Simulation summary

isolated niobium in 5-nm-thick HfO2 atop 4.4-nm-thick SiO2 | VASP (HSE06 single points, Freysoldt) | binding energy 0.000 eV | memory window 2.33 V | log10 of the erase time in s -0.153